Simulation summary

* Ti$_8$Rh$_3$Pd (P4/mmm): r²SCAN permittivity at 633 nm (ε1) 3.1, permittivity at 633 nm (ε2) 35
* Hf3Rh2Ir (P-3m1): r²SCAN colour CIELAB (L*) 68, colour CIELAB (a*) 17, colour CIELAB (b*) 8, colour CIELAB (C*) 19